Calculated properties

LAK on r2SCAN geometries gives an O atom (bonded to 4 Zn; 2.83 Å from the defect) at an O vacancy holding one H (charge -1; as H on metal; the missing O was bonded to 1 In and 3 Zn; nearest metals Zn at 1.5 Å, Zn at 1.8 Å, In at 2.0 Å, Zn at 2.5 Å and Zn at 3.1 Å) in indium zinc oxide (amorphous, 1 In per 3 Zn) (remark: such values missed their lab check; a learned potential made the glass; it may ionize in a larger cell; metals trap two of the electrons, and in HSE06 such forms are almost never as stable as charge +1) a quadrupole coupling C_Q of ¹⁷O of -1.21 MHz.
r2SCAN meta-GGA gives an O atom (bonded to 1 In, 1 Ga and 1 Zn; to 1 In, 1 Ga and 2 Zn without the defect; 3.31 Å from the defect) at interstitial H (charge +1; as a hydroxyl; nearest metals In at 2.4 Å, In at 2.6 Å, Ga at 2.9 Å, Ga at 3.0 Å and Zn at 3.2 Å) in InGaZnO4 in a low-density amorphous state at 5.24 g/cm³ (remark: such values missed their lab check; a learned potential made the glass) a quadrupole coupling C_Q of ¹⁷O of 3.79 MHz and a field-gradient asymmetry η of 0.26.
r2SCAN meta-GGA gives an O atom (bonded to 2 Ga and 1 Zn; 3.48 Å from the defect) at an O vacancy (charge +2; the missing O was bonded to 2 Ga and 2 Zn; nearest metals Ga at 1.8 Å, Ga at 2.4 Å, Zn at 2.5 Å, Zn at 2.8 Å and Zn at 2.8 Å) in gallium zinc oxide (amorphous, 1 Ga per 1 Zn) (remark: such values missed their lab check; a learned potential made the glass; includes a lasting rearrangement of the glass) a quadrupole coupling C_Q of ¹⁷O of 4.39 MHz and a field-gradient asymmetry η of 0.46.
r2SCAN with semicore states gives an O atom (bonded to 1 Ga and 3 Zn at 1.88 to 2.04 Å) in gallium zinc oxide (amorphous, 1 Ga per 5 Zn) (defect-free, quenched sample 1) (remark: such values missed their lab check; a learned potential made the glass) a quadrupole coupling C_Q of ¹⁷O of 3.01 MHz.
r2SCAN meta-GGA gives an O atom (neighbours Ga at 1.80 Å (which has 4 O), Ga at 1.81 Å (4 O); 1.99 Å from the defect) at an O vacancy (charge 0; the missing O was bonded to 2 In and 1 Ga; nearest metals In at 1.7 Å, In at 1.7 Å, Ga at 2.6 Å, Ga at 3.1 Å and Ga at 3.3 Å) in indium gallium oxide (amorphous, 2 In per 1 Ga) (remark: such values missed their lab check; a learned potential made the glass; it may ionize in a larger cell; the sign means little, as η is near 1) a quadrupole coupling C_Q of ¹⁷O of -4.26 MHz and a field-gradient asymmetry η of 0.88.
HSE06 on r2SCAN geometries gives an O atom (bonded to 3 In; 3.47 Å from the defect) at interstitial H (charge -1; as a hydroxyl; nearest metals In at 2.6 Å, In at 2.7 Å, In at 2.7 Å, In at 2.8 Å and In at 2.9 Å) in amorphous In2O3 (remark: such values missed their lab check; a learned potential made the glass; it may ionize in a larger cell; metals trap two of the electrons, and in HSE06 such forms are almost never as stable as charge +1) a quadrupole coupling C_Q of ¹⁷O of 5.34 MHz.
LAK on r2SCAN geometries gives an O atom (bonded to 3 In and 1 Zn at 2.00 to 2.26 Å) in amorphous indium gallium zinc oxide with an atomic ratio of In:Ga:Zn = 4:2:3 (defect-free, quenched sample 4) (remark: such values missed their lab check; a learned potential made the glass) a quadrupole coupling C_Q of ¹⁷O of -3.18 MHz.
LAK on r2SCAN geometries gives an O atom (bonded to 3 In and 1 Zn at 2.05 to 2.18 Å) in amorphous indium gallium zinc oxide with an atomic ratio of In:Ga:Zn = 5:1:6 (defect-free, quenched sample 1) (remark: such values missed their lab check; a learned potential made the glass) a quadrupole coupling C_Q of ¹⁷O of -1.67 MHz.